Simulation summary

thortveitite-type Ge2In2O7, pressure: 10 GPa by GGA-PBEsol -> longest center-to-vertex distance in the Ge coordination polyhedron 1.747 Å, dilatation ΔV/V -6.731 %
GeNiPdSi (Pm, monoclinic), under biaxial strain of +1.5% in the (001) plane by GGA-PBE -> longest center-to-vertex distance in the Ge coordination polyhedron 2.884 Å, strain perpendicular to the (001) plane -1.472 %
Ge2NiPt (Pmc2_1, orthorhombic), under biaxial strain of -1.6% in the (001) plane by GGA-PBE -> longest center-to-vertex distance in the Ge coordination polyhedron 2.950 Å, strain perpendicular to the (001) plane 1.916 %
Ge8SSe7 (Pm, monoclinic), under biaxial strain of -3% in the (001) plane by rev-vdW-DF2 -> longest center-to-vertex distance in the Ge coordination polyhedron 2.614 Å, strain perpendicular to the (001) plane 0.864 %